Calculated properties

According to HSE06, Sn on a lattice site paired with Mg on a lattice site in diamond (carbon) (ground-state structure at each charge state q) has a change in formation energy at a hydrostatic volume change of -1.5% (charge -1, Fermi level at the valence band top) of 1063 meV, a change in formation energy at a hydrostatic volume change of +1.5% (charge -1, Fermi level at the valence band top) of -1041 meV, a change in formation energy at -2% biaxial strain in the (001) plane in the most favourable orientation (charge -1, Fermi level at the valence band top) of 2254 meV, a change in formation energy at +2% biaxial strain in the (001) plane in the most favourable orientation (charge -1, Fermi level at the valence band top) of -2833 meV, a change in formation energy at -1% strain under uniaxial stress along [110] in the most favourable orientation (charge -1, Fermi level at the valence band top) of 288 meV and a change in formation energy at +1% strain under uniaxial stress along [110] in the most favourable orientation (charge -1, Fermi level at the valence band top) of -1014 meV.